Calculated properties

crystal; symmetry; theory; remark; ΔEf [eV atom⁻¹]
intermetallic Co7Ir; P4/mmm, No. 123; r²SCAN; doubtful: it includes the strain energy of another functional's geometry; 0.01
HgSeSi; P2_1/m, No. 11; PET-OMat-S (machine-learned potential); doubtful: it relaxed to a cell whose proportions differ from the given one's by over 8%; 0.02
intermetallic Hf2VAl; P4/mmm, No. 123; SevenNet-l3i5 (machine-learned potential); -; -0.24
intermetallic Mg4IrCu3; P4/mmm, No. 123; LAK; doubtful: it includes the strain energy of another functional's geometry; -0.18
tetragonal Si2Y; -; TM; -; -0.69
Cd2NiC10N4O8H14Cl4; P-1, No. 2; GGA-PBEsol; -; -0.64
intermetallic ZrRhPdCu; Pmmm, No. 47; PET-OMat-S (machine-learned potential); -; -0.65
La4GeTeSe2; I4/mmm; GGA-PBEsol; -; -1.65
Cu3GeP6Si2; C2, No. 5; HSE; doubtful: it includes the strain energy of another functional's geometry; -0.12
Si7C5Ge2; R3m; rVV10; -; 0.09
cesium potassium silver oxide Cs2KAg3O6; C2/m, No. 12; r²SCAN; -; -0.73
intermetallic HfPdCuIn; F-43m, No. 216; HSE; doubtful: it includes the strain energy of another functional's geometry; -0.57
C5H13Cl3N2Cd; P2_1, No. 4; SevenNet-0+D3(BJ) (machine-learned potential); -; -0.45
intermetallic Li3Ga; Fm-3m, No. 225; RPA@PBEsol; doubtful: it includes the strain energy of another functional's geometry; -0.20
intermetallic LaCu2Ga; R-3m, No. 166; mBEEF; -; -0.40
NaO3Sb; Cmcm, No. 63; r²SCAN; -; -1.80